Calculated properties

Formula & Symmetry & Case & Theory & Remark & ΔE$_{sub}$ [eV] \\
\hline
Li7TaO6 & R3 & Co substituting for Li (site 1 of 3), 1 in 14 & hybrid DFT (HSE06) & doubtful: it includes the strain energy of another functional's geometry & 2.69 \\
In5GaSe6 & P3m1 & Si substituting for In (site 2 of 5), 1 in 20 & MACE-MPA-0+D3(BJ) (machine-learned potential) & - & 0.75 \\
monoclinic ScIn$_2$GaN$_4$ & Cm, No. 8 & Mg at the Sc position, 1/4 substitution & DFT (r2SCAN) & - & 3.31 \\
YScAu2Ge2 & P3m1 & Ag substituting for Au (7-fold site), 1 in 8 & MACE-MPA-0 (machine-learned potential) & - & 0.69 \\
hexagonal Ti$_5$Sn$_3$ & P6$_3$/mcm, No. 193 & Mn at the Sn position, 1/12 substitution & DFT-PBEsol & - & 1.32 \\
trigonal Pd$_2$Ge & P31m, No. 157 & Mn at the Ge position (site 1 of 2), 1/9 substitution & OFR2 & doubtful: it includes the strain energy of another functional's geometry & 1.67 \\
tetragonal Co$_2$HfSi$_2$ & I4/mmm, No. 139 & Mg at the Co position, 1/10 substitution & DFT-PBEsol & - & 2.52 \\
tetragonal rutile SnO$_2$ & - & Mg at the Sn position, 1/8 substitution & DFT-PBEsol & - & 2.10 \\